Simulation summary

Compound & Symmetry & Case & Functional & Maximum host-atom displacement [Å] \\
\hline
Al5As4Sb & I-4m2 & neutral Sb interstitial, 30-atom cell & PBEsol & 1.865 \\